formula  symmetry  system  functional  result
trigonal SrCd$_{2}$As$_{2}$  P$\bar{3}$m1, No. 164  -0.8% strain applied along the [0001] axis  SevenNet-0 (machine-learned potential)  E$_{strain}$ 0.218 meV atom⁻¹; uniaxial normal stress (compression negative) -0.327 GPa
Pb7Se3Te4  R-3m  R-3m order with 29% unlike pairs  MACE-MPA-0 (machine-learned potential)  volume per atom 33.1 Å³/atom
orthorhombic BaSrPdAg$_{3}$Ga$_{4}$  I2$_{1}$2$_{1}$2$_{1}$, No. 24  +1.5% strain applied along the [001] axis  r2SCAN+D3(BJ)-ATM  calculated electronic band gap 0.00 eV
orthorhombic MoPd$_{3}$Rh$_{5}$  Imm2, No. 44  -  DFT-r2SCAN  density of states within about 0.2 eV of the Fermi energy 0.961 states/eV per atom